{"compound": "glassy Fe0.76B0.16Co0.08", "method": "r²SCAN", "remark": "a learned potential made the glass; this method failed its lab check", "lattice thermal conductivity at 300 K [W m-1 K-1]": 0.93}
{"compound": "glassy Fe0.69P0.17Ti0.14", "method": "r²SCAN", "remark": "a learned potential made the glass; some cells are partly ordered; this method failed its lab check", "lattice thermal conductivity at 300 K [W m-1 K-1]": 0.81}
{"compound": "glassy Co0.6B0.28C0.06W0.06", "method": "r²SCAN", "remark": "a learned potential made the glass; this method failed its lab check", "lattice thermal conductivity at 300 K [W m-1 K-1]": 0.79}
{"compound": "glassy Fe0.6Co0.27Ta0.07B0.06", "method": "r²SCAN", "remark": "a learned potential made the glass; this method failed its lab check", "lattice thermal conductivity at 300 K [W m-1 K-1]": 0.83}
{"compound": "glassy Fe0.68B0.21Co0.11", "method": "r²SCAN", "remark": "a learned potential made the glass; this method failed its lab check", "lattice thermal conductivity at 300 K [W m-1 K-1]": 0.92}
{"compound": "amorphous Fe46Co38B16", "method": "r²SCAN", "remark": "a learned potential made the glass; this method failed its lab check", "lattice thermal conductivity at 300 K [W m-1 K-1]": 0.95}
{"compound": "glassy Ni0.71Nb0.29", "method": "r²SCAN", "remark": "a learned potential made the glass; some cells are partly ordered; this method failed its lab check", "lattice thermal conductivity at 300 K [W m-1 K-1]": 0.85}
{"compound": "amorphous Fe68Ta16P9Cu7", "method": "r²SCAN", "remark": "a learned potential made the glass; some cells are partly ordered; this method failed its lab check", "lattice thermal conductivity at 300 K [W m-1 K-1]": 0.64}